Computed values

Formula  Space group  Case  Functional  Remark  Electron band mass [m₀]
GeHfO8TiZr  Pm  -  DFT-r2SCAN  -  1.00
Cu2S2Se2W  Fmm2  -  rev-vdW-DF2  doubtful  1.14
B2CSe  R3m  sheet, 2 layers  DFT-PBE  -  1.15
tungsten molybdenum telluride WMoTe4  Pmma  -  WC  doubtful  0.45
In2Ga2AlAs4P  Cm  -  PBEsol+D3(BJ)  -  0.04
GaInSeTe  R3m  isolated sheet, number of layers: 2  r2SCAN+rVV10  -  0.14
RbBS3  P21/c  -  DFT-PBEsol  -  1.58
GeHfO8SiTi  Pm  -  DFT-r2SCAN  -  1.15
lithium tantalum niobium oxide Li2TaNbO6  R-3  -  DFT-PBEsol  -  0.61
bismuth indium selenide BiInSe3  C2/m  -  r2SCAN+D3(BJ)  -  0.29
HgSbSe3  -  isolated sheet  DFT-PBEsol  -  0.13
Bi3SbSeTe5  Cm  isolated sheet, 1L nanosheet  rVV10  -  0.09
S4SbTl3  I-43m  -  AM05  doubtful  0.38
FeOCl-type BrNZr  -  isolated sheet, 1L nanosheet  DFT (LDA)  -  0.29
AlGa2NP2  Imm2  -  DFT-PBEsol  -  0.11
Al4As3In2P3  P3m1  -  DFT-PBE  doubtful  0.42